Computed values

| compound | symmetry | method | result |
|---|---|---|---|
| Hf4AlC3 | P63/mmc, hexagonal | r²SCAN | density 11.12 g cm⁻³; ⟨dNN⟩ 2.347 Å; a-axis length 3.281 Å; c 24.89 Å; mean distance between the aluminum site and the 12 closest atoms 3.143 Å |
| MnPdPt2Ni2 | P2/m | PBEsol | density 14.14 g cm⁻³; ⟨dNN⟩ 2.589 Å; a-axis length 4.492 Å; length of lattice vector b 2.688 Å; c 6.510 Å; β angle of the conventional unit cell 91.49 deg |
| Ir4Au5Ni | P4/mmm | r²SCAN | density 19.37 g cm⁻³; ⟨dNN⟩ 2.763 Å; a-axis length 2.806 Å; mean distance between the gold site and the 12 closest atoms 2.801 Å |
| Bi2As2Se3Te3 | R3m, rhombohedral | r2SCAN+rVV10 | density 6.883 g cm⁻³; ⟨dNN⟩ 2.865 Å; a-axis length 4.094 Å; c 59.23 Å; mean distance between the arsenic site and the 6 closest atoms 2.846 Å |
| Ca5In4Sn | P4/mmm, tetragonal | r²SCAN | density 4.566 g cm⁻³; ⟨dNN⟩ 3.310 Å |
| Cs3NaO8 | C2/m | PBEsol | density 3.848 g cm⁻³; ⟨dNN⟩ 1.814 Å; a-axis length 14.08 Å; length of lattice vector b 4.443 Å; c 7.677 Å; β angle of the conventional unit cell 98.92 deg |
| LaMoAl4 | Pmma, orthorhombic | r²SCAN | density 4.769 g cm⁻³; ⟨dNN⟩ 2.696 Å; a-axis length 8.351 Å; length of lattice vector b 3.889 Å; c 7.350 Å; mean distance between the molybdenum site and the 8 closest atoms 2.631 Å |
| CaMgPb2P4 | Ama2, orthorhombic | r²SCAN | density 4.310 g cm⁻³; ⟨dNN⟩ 2.581 Å; a-axis length 8.555 Å; length of lattice vector b 8.778 Å; c 12.37 Å |